Calculated properties

SrAl3Ga [F222]
functional: PBE+D3
volume: 22 Å³/atom

Ti$_2$BiKO$_6$ [P4/mmm, tetragonal], under an applied pressure of 10 GPa
functional: PET-OMat-S (machine-learned potential)
volume: 12 Å³/atom